Simulation summary

1. Al6Re in Cmcm, 0.2 at.% excess Re: PBEsol + dilute-defect thermodynamics (remark: the same calculation in r2SCAN missed its lab check on diffusion in compounds; a lower path may exist; may depend on the cell's size) effective activation energy at 300 °C of diffusion by the divacancy, formation plus migration (along a) 6.79 eV